Crystal; Space group; Functional; Density [g/cm³]; Cohesive energy [eV/atom]; States at Fermi level [per eV per atom]
orthorhombic CaMgCo2Ni2; #44; DFT (r2SCAN); 5.76; 3.78; 0.518